{"compound": "LaIr2Ga3", "space_group": "Cmcm, #63", "method": "r2SCAN meta-GGA", "cell volume per atom [Å3/atom]": 18}